DFT results

Q: What does r²SCAN+rVV10 give for SnPbCs2I6 in P4/mmm, no. 123?
A: The mean atomic volume is 48.0 Å3/atom.

Task: estimate the r²SCAN result for Cu6OF11 in P1, no. 1.
Answer: electron effective mass me* along the a direction 2.2 m_e and effective mass of electrons at an angle of 27° to [1−1−1] 49 m_e

Q: What does r²SCAN give for FeGeO in Amm2, no. 38?
A: The EFG Vzz (Fe) is 6.58 ×10²¹ V/m², the iron electric field gradient (EFG) asymmetry parameter is 0.48, the EFG Vzz (O) is 3.02 ×10²¹ V/m², the oxygen electric field gradient (EFG) asymmetry parameter is 0.30, the O quadrupolar coupling constant CQ (absolute value) is 1.87 MHz and the highest zero-field quadrupole resonance frequency of the O nuclei is 0.552 MHz.

Q: What does r²SCAN give for Zn5Rh6V in Cmmm, no. 65?
A: The hyperbolic window width is 0.00 eV and the mean interband ε″ (800–2500 nm) is 38.

Q: What does r²SCAN+U+rVV10 shifted to the HSE06 gap give for MnGeO2Br in P21/m?
A: The theoretical onset–gap separation (E_onset − E_gap) is 0.17 eV, the direct absorption edge (α = 10 μm⁻¹) is 1.73 eV and the theoretical maximum power conversion efficiency of a 0.5 μm thick solar cell from direct absorption is 25.3 %.

Task: estimate the r²SCAN result for InNi2Ge in P2_1/m, no. 11.
Answer: plasma frequency 5.99 eV, root-mean-square Fermi velocity 7.33 ×10⁵ m/s, ρλ 10.6 ×10⁻¹⁶ Ω m², ωp,min 4.93 eV, max. plasma freq. 7.23 eV and ρλ along the most favorable axis 7.38 ×10⁻¹⁶ Ω m²

Q: What does r²SCAN+rVV10 shifted to the HSE06 gap give for PuLi2Cs2S4 in C2/m, no. 12?
A: The RI at 589 nm (6° from the c axis) is 2.20, the refractive index at 589 nm nearly normal to the bc plane is 2.56 and the refractive index n along [010] at λ = 589 nm is 2.84.

Q: What does r²SCAN give for TiK2OS2 in C2/c, no. 15?
A: The EFG Vzz (K) is 1.88 ×10²¹ V/m², the potassium electric field gradient (EFG) asymmetry parameter is 0.62, the K quadrupolar coupling constant CQ (absolute value) is 2.75 MHz, the highest zero-field quadrupole resonance frequency of the K nuclei is 1.46 MHz, the EFG Vzz (Ti) is 3.74 ×10²¹ V/m² and the titanium electric field gradient (EFG) asymmetry parameter is 0.77.